DFT results

Within HSEsol, monoclinic YAg16In15Se16S16 [C2] is found to have a density of 5.39 g/cm³ and an energy above competing phases of 21 meV/atom. triclinic LaNbO3(TeO3) [P-1] was studied in HSE06 hybrid DFT, where its computed least direct gap equals 4.88 eV. Within r2SCAN meta-GGA, tetragonal NdCoGe3 [I4mm] is found to have a density of 7.72 g/cm³, an energy above competing phases of -14 meV/atom and a states at Fermi level of 0.33 per eV per atom. Within r2SCAN meta-GGA, tetragonal Co5Pt4 [I4/mmm] is found to have a spin polarisation of the current, negative for the minority spin of 65 %, a lowest plasma frequency of any direction of 5.41 eV, a highest plasma frequency of any direction of 5.82 eV, a resistivity times mean free path of 10.2 10⁻¹⁶ Ω m², a resistivity times mean free path, along the best axis of 8.1 10⁻¹⁶ Ω m² and a resistivity times mean free path, along the worst axis of 11.7 10⁻¹⁶ Ω m². monoclinic Fe3Ni6Zn [P2_1/m] was studied in r2SCAN meta-GGA, where its largest atomic moment equals 3.08 μB, its magnetisation equals 1.29 T, its size of the spin polarisation at Fermi level equals 50 % and its lead of parallel spins over the best other order equals 20 meV per magnetic atom. orthorhombic Sc2NiSi3 [Fmmm] was studied in r2SCAN meta-GGA, where its density equals 3.97 g/cm³, its energy above competing phases equals 31 meV/atom, its cohesive energy equals 5.22 eV/atom and its states at Fermi level equals 0.46 per eV per atom. Within the study of a defect in HSE06 (with r2SCAN's lattice and size correction), substitutional F on the O site (F_{O}) in monoclinic CaAl2O4 [P2_1/m] is found to have a defect's acceptor level by HSE06, above the valence-band top of 5.61 eV, a defect's deepest level by HSE06, from the nearer band edge of 1.31 eV and a dopant donor level below the conduction-band bottom, by HSE06 of 1.31 eV. Within r2SCAN meta-GGA, monoclinic Ag2Zn2TeO6 [C2/m] is found to have a net moment of 0.00 μB/atom.